compound	case	theory	remark	result
isolated system of one neutral hydrogen atom and one neutral yttrium atom	lowest electronic state found, relative to the separate atoms	scalar-relativistic CCSD(T)	not checked against measurements	interaction energy ΔE_int at 1.2 Å 2.388 eV; interaction energy ΔE_int at 1.3 Å 0.488 eV; interaction energy ΔE_int at 1.4 Å -0.845 eV; interaction energy ΔE_int at 1.5 Å -1.764 eV
gas-phase dissociative electron attachment e⁻ + AlCl(NHtBu) → AlCl⁻ + NHtBu	-	CCSD(T)//ωB97X-D3(BJ)	not checked against measurements	thermochemical reaction threshold ΔE(0 K) 2.09 eV
a-InGaZnO (In:Ga:Zn = 1:2:1)	O atom (of a hydroxyl; neighbours In at 2.12 Å (which has 6 O), In at 2.31 Å (6 O); H at 0.967 Å; 0.97 Å from the defect) at interstitial H (charge +1; as a hydroxyl; nearest metals In at 2.7 Å, Ga at 2.9 Å, In at 2.9 Å, Ga at 3.2 Å and Ga at 3.3 Å)	r2SCAN	not checked against measurements; a learned potential made the glass; includes a lasting rearrangement of the glass; without the cell's charged background, about 0.2 eV higher per unit of positive charge; with the core hole its sign may differ	initial-state O 1s core-level shift (CLS) from the mean O binding energy in the defect-free film 0.24 eV; change in the atom's initial-state O 1s binding energy on introducing the defect 0.61 eV
gas-phase reaction Ru(dmbd)(CO)2 + Si(NH2)4 → RuH(NHSi(NH2)3)(dmbd)(CO)2	second reactant: a molecular model of an amino group; surface modeled: silicon nitride; dmbd: 2,3-dimethylbutadiene	ωB97X-D3(BJ)	the new group bends back onto the metal, which a surface may not allow; the path may end in a higher isomer of the product	d(H–N) of the broken bond in the product 3.76 Å; H-N Mayer BO (cleaved bond, product) 0.03; length of the newly formed Ru–H bond in the product 1.62 Å; Mayer bond order (MBO) of the newly formed Ru–H bond in the product 0.84; length of the newly formed Ru–N bond in the product 2.17 Å; Mayer bond order (MBO) of the newly formed Ru–N bond in the product 0.55